Calculated properties

titanium disulphide (TiS2), atomically thin sheet, under an in-plane biaxial strain of +3% / SevenNet-l3i5 (machine-learned potential) (remark: without LO-TO splitting) / highest zone-center phonon: 366 cm⁻¹
In2GaAlO6 (space group Cm, #8) / DFT-PBEsol / volume: 12 Å³ per atom
LiNbO3-type MgTiO3 (space group R3c), -1% biaxial strain in the (0001) plane / AM05 / hole mass (harmonic mean over directions): 1.790 m_e
VPt3Se6Te2 (space group P3m1, #156), under uniaxial strain of -2% in the [11-20] direction / rev-vdW-DF2 / calculated band gap: 0.0 eV
YCuS2 (space group C2/m, #12) / DFT-HSE06 / electron effective mass: 0.83 electron masses
In3AlP2Sb2 (space group P3m1, #156), -1% isotropic strain within the (10-10) plane / LAK / energy relative to the unstrained cell: 1.915 meV/atom / mean in-plane stress, positive in tension: -1.018 GPa
VCrMnGe (space group F-43m, #216) / WC (remark: doubtful: differences from other cells or methods may come from unequal k-meshes, smearings or other settings) / magnetic moment: 0.5 μB per atom
Cd5HgS3TeSe2 (space group Cm, #8), -0.8% isotropic strain within the (001) plane / DFT-PBEsol / volume: 27 Å³ per atom
tin(II) oxide (SnO) (space group Pca2_1, #29) / rev-vdW-DF2 / electron effective mass: 0.51 electron masses
SrAg2AlSe4 (space group I222, #23) / DFT-PBEsol / density: 5.632 g/cm³ / mean distance to the nearest neighbour: 2.540 Å / lattice constant a: 6.976 Å / lattice constant b: 7.028 Å / lattice constant c: 7.774 Å / mean distance from the Sr site to its 8 nearest neighbours: 3.243 Å
LiCdI3 (space group C2/m) / CAM-B3LYP / calculated smallest direct gap: 6.745 eV
Nb3MoCo2Cu2 (space group P4mm, #99) / OFR2 (remark: doubtful: it includes the strain energy of another functional's geometry) / formation energy: 0.1 eV per atom
Al4SnSiTe2 (space group I-4), on the lattice of Al4SnSiSe2 / DFT-HSE06 / electron effective mass: 0.29 electron masses
RuCuZn2 (space group R-3m) / DFT (LDA) / density of states within about 0.2 eV of the Fermi level: 0.540 states/eV per atom / mean Fermi velocity: 4.687 10⁵ m/s
Ta3W13 (space group Amm2), +1% uniaxial strain along [010] / EAM (force field) / volume: 16 Å³ per atom
MgAu2SiSe4 (space group I-42m, #121) / DFT-HSE06 / electron effective mass: 0.10 electron masses
Pt8Cu (space group I4/mmm, #139) / PET-OMat-S (machine-learned potential) / shear modulus (Hill average): 57.00 GPa / Young's modulus (Hill average): 157.9 GPa / elastic constant C11: 318.7 GPa / elastic constant C12: 165.0 GPa / elastic constant C13: 204.1 GPa / elastic constant C33: 273.9 GPa
ZrSiTe4 (space group Cmc2_1, #36), at p = 1.5 GPa / rev-vdW-DF2 / volume: 28 Å³ per atom
FePb (space group P6/mmm, #191), parallel spins / DFT-r2SCAN / density of states within about 0.2 eV of the Fermi level: 0.539 states/eV per atom / spin polarisation near the Fermi level: -28.04 % / largest spin moment on one atom: 2.845 μB
C2As4O4Se3 (space group C2/c, #15) / optPBE-vdW (remark: doubtful: it includes the strain energy of another functional's geometry) / formation energy: -0.2 eV per atom
LiAg2TaSe4 (space group I-4, #82), under uniaxial strain of -4.5% in the [100] direction / SG4 / electron effective mass: 0.74 electron masses
Rb5LiSbAs (space group R3m) / DFT-HSE06 / electron effective mass: 0.16 electron masses
CoNiCu3 (space group Imm2, #44) / DFT-PBEsol / density of states within about 0.2 eV of the Fermi level: 0.990 states/eV per atom / spin polarisation near the Fermi level: -60.98 % / largest spin moment on one atom: 1.561 μB
BeMnTe2 (space group I-42d, #122), constrained to the BeZnTe2 lattice / DFT-HSE06 / mean distance to the nearest neighbour: 2.482 Å / mean distance from the Mn site to its 4 nearest neighbours: 2.700 Å